Simulation summary

monoclinic Ni₂V₄O₉ (#9) | HSE06 | optical permittivity ε_opt: 6.09 | lowest zone-center optical phonon frequency: 105 cm^-1 | highest zone-centre vibrational frequency including the LO shift: 835 cm^-1 | maximum principal value of the vanadium Born effective charge tensor: 6.60 e | maximum refractive index n over all polarization directions: 2.52
scheelite-type HoVO₄ | r²SCAN | optical permittivity ε_opt: 4.66 | lowest zone-center optical phonon frequency: 117 cm^-1 | highest zone-centre vibrational frequency including the LO shift: 920 cm^-1 | mean wavenumber of the polar vibrational modes: 202 cm^-1
orthorhombic SrGa₂B₂O₇ (#63) | r2SCANh | optical permittivity ε_opt: 2.91 | lowest zone-center optical phonon frequency: 66 cm^-1 | highest zone-centre vibrational frequency including the LO shift: 1469 cm^-1
monoclinic Ba₄CaCu₂V₄F₂₈ (#5) | HSE06, on the structure from r2SCAN+U | optical permittivity ε_opt: 2.38
orthorhombic Cd₂ZnSe₃ (#44) | HSEsol | optical permittivity ε_opt: 6.22 | lowest zone-center optical phonon frequency: 46 cm^-1 | highest zone-centre vibrational frequency including the LO shift: 236 cm^-1
orthorhombic Rb₄SnO₃ (#61) | HSEsol | optical permittivity ε_opt: 3.34
spinel MnGa₂O₄ | HSE06, on the structure from r2SCAN | optical permittivity ε_opt: 3.71
MgCd2S3 (Cmc21) | HSE06 | optical permittivity ε_opt: 4.57 | lowest zone-center optical phonon frequency: 51 cm^-1 | highest zone-centre vibrational frequency including the LO shift: 377 cm^-1